Simulation summary

Q: What does DFT (PBEsol) give for AlCr3B4 (Pmmm, #47) (+3% uniaxial strain along [010])?
A: The distance from B to its farthest first-shell neighbor is 1.757 Å and the mean lateral strain ε_lat is -0.634 %.

Q: What does DFT (PBEsol) give for fluorite TiO2 (Fm-3m, #225)?
A: The bulk modulus K is 270 GPa.
When TiO2 (phase not stated) is measured, the bulk modulus is 215 GPa.

Q: What does rSCAN give for BiPd2La2 (P4/mbm, #127)?
A: The DOS within ~0.2 eV of EF is 0.650 states/eV per atom.

Q: What does PBE+D3(BJ) give for a 2D slab of Sb4S3Te3 (+2% biaxial strain in its plane) (remark: doubtful)?
A: The electron affinity is 5.19 eV.